{"formula": "La3RhAl", "sg": "C2/m", "xc": "DFT-r2SCAN", "imaginary part of the dielectric constant due to interband transitions at 3 eV": 14, "imaginary part of the dielectric constant due to interband transitions at 5 eV": 7.3}
{"formula": "V3Fe5", "sg": "Cmmm", "xc": "DFT-r2SCAN", "imaginary part of the dielectric constant due to interband transitions at 3 eV": 25, "imaginary part of the dielectric constant due to interband transitions at 5 eV": 8.1}
{"formula": "La2RuGe3", "sg": "Fmmm", "xc": "DFT-r2SCAN", "imaginary part of the dielectric constant due to interband transitions at 3 eV": 14, "imaginary part of the dielectric constant due to interband transitions at 5 eV": 9.5}
{"formula": "CrFeNi", "sg": "I4mm", "xc": "DFT-r2SCAN", "imaginary part of the dielectric constant due to interband transitions at 0.5 eV": 25, "imaginary part of the dielectric constant due to interband transitions at 0.75 eV": 18, "imaginary part of the dielectric constant due to interband transitions at 1 eV": 43, "imaginary part of the dielectric constant due to interband transitions at 1.25 eV": 47, "imaginary part of the dielectric constant due to interband transitions at 1.5 eV": 56, "imaginary part of the dielectric constant due to interband transitions at 2 eV": 30}
{"formula": "Ca3Y3MgS8", "sg": "R-3m", "xc": "DFT-r2SCAN", "imaginary part of the dielectric constant due to interband transitions at 0.5 eV": 0.14, "imaginary part of the dielectric constant due to interband transitions at 0.75 eV": 0.03, "imaginary part of the dielectric constant due to interband transitions at 1 eV": 0.01, "imaginary part of the dielectric constant due to interband transitions at 1.25 eV": 0.02, "imaginary part of the dielectric constant due to interband transitions at 1.5 eV": 0.59, "imaginary part of the dielectric constant due to interband transitions at 2 eV": 0.20}
{"formula": "Mg4PdPt3", "sg": "R-3m", "xc": "DFT-r2SCAN", "imaginary part of the dielectric constant due to interband transitions at 3 eV": 7.1, "imaginary part of the dielectric constant due to interband transitions at 5 eV": 4.6}
{"formula": "LaRhIr", "sg": "Imma", "xc": "DFT-r2SCAN", "imaginary part of the dielectric constant due to interband transitions at 3 eV": 17, "imaginary part of the dielectric constant due to interband transitions at 5 eV": 9.8}
{"formula": "Zr6ZnGa5", "sg": "Immm", "xc": "DFT-r2SCAN", "imaginary part of the dielectric constant due to interband transitions at 3 eV": 17, "imaginary part of the dielectric constant due to interband transitions at 5 eV": 10}
{"formula": "ordered Ba0.5Ca0.5Au", "sg": "Amm2", "xc": "DFT-r2SCAN", "imaginary part of the dielectric constant due to interband transitions at 3 eV": 7.8, "imaginary part of the dielectric constant due to interband transitions at 5 eV": 6.1}
{"formula": "Ti4InC2Sb", "sg": "P-6m2", "xc": "DFT-r2SCAN", "imaginary part of the dielectric constant due to interband transitions at 3 eV": 11, "imaginary part of the dielectric constant due to interband transitions at 5 eV": 11}
{"formula": "TbMo6S8", "sg": "R-3", "xc": "DFT-r2SCAN", "imaginary part of the dielectric constant due to interband transitions at 3 eV": 14, "imaginary part of the dielectric constant due to interband transitions at 5 eV": 12}
{"formula": "La8PdIn2", "sg": "Immm", "xc": "DFT-r2SCAN", "imaginary part of the dielectric constant due to interband transitions at 0.5 eV": 90, "imaginary part of the dielectric constant due to interband transitions at 0.75 eV": 53, "imaginary part of the dielectric constant due to interband transitions at 1 eV": 44, "imaginary part of the dielectric constant due to interband transitions at 1.25 eV": 39, "imaginary part of the dielectric constant due to interband transitions at 1.5 eV": 31, "imaginary part of the dielectric constant due to interband transitions at 2 eV": 21}